Computed values

Within r2SCAN-D4//ωB97X-D3(BJ), an intermediate of the gas-phase ligand exchange Ru(acac)2(CO)2 + Al(CH3)2Cl → Ru(acac)Cl(CO)2 + Al(acac)(CH3)2 (singlet, with both the old and the new bonds; acac: acetylacetonate) (remark: not checked against measurements) is found to have an enthalpy change from the free reactants at 298 K of -85.4 kJ/mol.

Within ωB97M-V//ωB97X-D3(BJ), the reactant complex of the gas-phase oxygen transfer WCp2 + N2O → WOCp2 + N2 (triplet) (remark: not checked against measurements; strong spin-orbit coupling is left out) is found to have an enthalpy change from the free reactants at 298 K of -9.5 kJ/mol.

Within PW6B95-D3(BJ)//ωB97X-D3(BJ) (ωB97X-V for some structures), the product complex (PC) for WH3F3 + H2 → WH4F2 + HF (protolysis, gas phase) (total electron spin 0) (remark: not checked against measurements) is found to have an enthalpy change from the free reactants at 298 K of 98.6 kJ/mol.

Within r2SCAN-D4//ωB97X-D3(BJ), an intermediate of the gas-phase ligand exchange In(CH3)Cl2 + Al(CH3)3 → In(CH3)2Cl + Al(CH3)2Cl (singlet, with both the old and the new bonds) (remark: not checked against measurements) is found to have an enthalpy change from the free reactants at 298 K of -99.5 kJ/mol.

the reactant complex of the gas-phase protolysis RhF6 + HCOOH → Rh(HCOO)F5 + HF (quartet) was studied in r2SCAN-D4//ωB97X-D3(BJ) (remark: not checked against measurements), where its enthalpy change from the free reactants at 298 K equals -27.0 kJ/mol.

the pre-reaction complex of the gas-phase protolysis Zr(NH2)3Cl + NH3 → Zr(NH2)4 + HCl (total electron spin 0) was studied in PW6B95-D3(BJ)//ωB97X-D3(BJ) (remark: not checked against measurements), where its enthalpy change from the free reactants at 298 K equals -54.9 kJ/mol.

Within PW6B95-D3(BJ)//ωB97X-D3(BJ), the pre-reaction complex of the gas-phase protolysis Ti(NH2)Cl3 + NH3 → Ti(NH2)2Cl2 + HCl (total electron spin 0) (remark: not checked against measurements) is found to have an enthalpy change from the free reactants at 298 K of -62.5 kJ/mol.

the reactant complex of the gas-phase insertion WH2Cp2 + SiHCl → WH(SiH2Cl)Cp2 (total electron spin 0) was studied in ωB97M-V//ωB97X-D3(BJ) (remark: not checked against measurements), where its enthalpy change from the free reactants at 298 K equals -82.4 kJ/mol.

the pre-reactive complex of the gas-phase protonolysis reaction Al(N(CH3)2)3 + CH3SH -> Al(N(CH3)2)2(CH3S) + HN(CH3)2 (total electron spin 0) was studied in ωB97M-V//ωB97X-D3(BJ) (remark: not checked against measurements), where its enthalpy change from the free reactants at 298 K equals -43.5 kJ/mol.

the pre-reaction complex of the gas-phase protolysis Al(CH3)3 + PH3 → Al(CH3)2(PH2) + CH4 (total electron spin 0) was studied in PBE0-D3(BJ)//ωB97X-D3(BJ) (remark: not checked against measurements), where its enthalpy change from the free reactants at 298 K equals -47.9 kJ/mol.

Within PW6B95-D3(BJ)//ωB97X-D3(BJ), the post-reaction complex for the gas-phase ligand metathesis TaF5 + Ga(CH3)3 → Ta(CH3)F4 + Ga(CH3)2F (total electron spin 0) (remark: not checked against measurements) is found to have an enthalpy change from the free reactants at 298 K of -94.7 kJ/mol.

Within PW6B95-D3(BJ)//ωB97X-D3(BJ), the product complex of the gas-phase abstraction Co(acac)2 + NH2 → Co(CH3C(O)CHC(CH2)O)(acac) + NH3 (quintet; acac: acetylacetonate) (remark: not checked against measurements) is found to have an enthalpy change from the free reactants at 298 K of -91.8 kJ/mol.

Within ωB97M-V//ωB97X-D3(BJ), the reactant complex of the gas-phase protolysis Pt(CH3O)(CH3)(cod) + CH3OH → Pt(CH3O)2(cod) + CH4 (singlet; cod: 1,5-cyclooctadiene) (remark: not checked against measurements) is found to have an enthalpy change from the free reactants at 298 K of -43.1 kJ/mol.

the gas-phase Ga(C2H5)F2···Zn(C2H5)2 adduct formed prior to ligand exchange to Ga(C2H5)2F and Zn(C2H5)F (total electron spin 0) was studied in PBE0-D3(BJ)//ωB97X-D3(BJ) (remark: not checked against measurements), where its enthalpy change from the free reactants at 298 K equals -39.7 kJ/mol.

the reactant complex of the gas-phase protolysis TaH3Cp2 + CH3C(O)OH → TaH2(CH3C(O)O)Cp2 + H2 (singlet) was studied in PW6B95-D3(BJ)//ωB97X-D3(BJ) (remark: not checked against measurements), where its enthalpy change from the free reactants at 298 K equals -37.2 kJ/mol.

the reactant complex of the gas-phase abstraction Ru(C2H5)Cp(CO)2 + F → Ru(CH3CH)Cp(CO)2 + HF (spin-1/2 state) was studied in ωB97M-V//ωB97X-D3(BJ) (remark: not checked against measurements), where its enthalpy change from the free reactants at 298 K equals -158.8 kJ/mol.

Within r2SCAN-D4//ωB97X-D3(BJ), an intermediate of the gas-phase ligand exchange Rh(hfac)(CO)2 + BH3 → RhH(CO)2 + BH2OC(CF3)(CHC(CF3)(O)) (singlet, with both the old and the new bonds; hfac: hexafluoroacetylacetonate) (remark: not checked against measurements) is found to have an enthalpy change from the free reactants at 298 K of -64.6 kJ/mol.

the post-reaction adduct of the gas-phase exchange reaction NbBr5 + Al(N(CH3)2)3 → Nb(N(CH3)2)Br4 + Al(N(CH3)2)2Br (total electron spin 0) was studied in r2SCAN-D4//ωB97X-D3(BJ) (remark: not checked against measurements), where its enthalpy change from the free reactants at 298 K equals -139.7 kJ/mol.

the post-reaction complex for the gas-phase ligand metathesis Ga(CH3)2F + Al(CH3)3 → Ga(CH3)3 + Al(CH3)2F (total electron spin 0) was studied in PW6B95-D3(BJ)//ωB97X-D3(BJ) (remark: not checked against measurements), where its enthalpy change from the free reactants at 298 K equals -145.5 kJ/mol.

an intermediate of the gas-phase ligand exchange Ta((CH3)3CN)(N(CH3)2)3 + AlH(CH3)2 → TaH((CH3)3CN)(N(CH3)2)2 + Al(N(CH3)2)(CH3)2 (singlet state, old and new bonds both present) was studied in ωB97M-V//ωB97X-D3(BJ) (remark: not checked against measurements), where its enthalpy change from the free reactants at 298 K equals -150.9 kJ/mol.

the pre-reaction complex of the gas-phase protolysis Sc(OH)Cl2 + H2O → Sc(OH)2Cl + HCl (total electron spin 0) was studied in r2SCAN-D4//ωB97X-D3(BJ) (remark: not checked against measurements), where its enthalpy change from the free reactants at 298 K equals -111.1 kJ/mol.

an intermediate of the gas-phase oxidative addition Ru(acac)2(CO) + N2H4 → Ru(acac)2(NH2)2(CO) (singlet, with both the old and the new bonds; acac: acetylacetonate) was studied in PW6B95-D3(BJ)//ωB97X-D3(BJ) (remark: not checked against measurements), where its enthalpy change from the free reactants at 298 K equals -29.5 kJ/mol.

Within PW6B95-D3(BJ)//ωB97X-D3(BJ), the reactant complex of the gas-phase abstraction Cu(P(CH3)3)Cp + CH3 → Cu(P(CH2)(CH3)2)Cp + CH4 (spin-1/2 state) (remark: not checked against measurements) is found to have an enthalpy change from the free reactants at 298 K of -6.8 kJ/mol.

Within ωB97M-V//ωB97X-D3(BJ), an intermediate of the gas-phase ligand exchange Ru(acac)2(CO)2 + AlH3 → RuH(acac)(CO)2 + AlH2(acac) (singlet, with both the old and the new bonds; acac: acetylacetonate) (remark: not checked against measurements) is found to have an enthalpy change from the free reactants at 298 K of -164.1 kJ/mol.